According to r2SCAN, Co4Mo2NbHfSi4 (space group Pm, #6) (remark: doubtful: the average over energy may be far from the value at the Fermi level itself, and can even change the other way) has a density of states within about 0.4 eV of the Fermi level of 0.561 states/eV per atom.
According to PBE, Ge5Si2C (space group P3m1, #156) has a density of states within about 0.4 eV of the Fermi level of 0.099 states/eV per atom.
At the LAK level, PbAgPt (space group Imma, #74) shows a density of states within about 0.4 eV of the Fermi level of 0.529 states/eV per atom.
According to r²SCAN+rVV10, a neutral Nb vacancy (VNb) (site 1 of 4) in Nb5TaC6 (space group P-6, #174) (calculated in a cell of 36 atoms) has a density of states within about 0.4 eV of the Fermi level of 0.362 states/eV per atom.
At the LDA level, hafnium (space group P6/mmm, #191) shows a density of states within about 0.4 eV of the Fermi level of 0.923 states/eV per atom.
At the WC level, NiPtSi2 (space group Pm, #6) shows a density of states within about 0.4 eV of the Fermi level of 0.296 states/eV per atom.
At the r2SCAN level, ordered Ta0.75Nb0.25C (space group Cmmm, #65) shows a density of states within about 0.4 eV of the Fermi level of 0.313 states/eV per atom.
At the PBEsol+D3 level, Ga2NP (space group R3m) (remark: doubtful) shows a density of states within about 0.4 eV of the Fermi level of 0.065 states/eV per atom.